{"formula": "Na3MoO4", "sg": "Pmn21", "xc": "r2SCAN+U", "remark": "the magnetic order is undecided", "magnetic moment [Bohr magnetons per atom]": 0.12}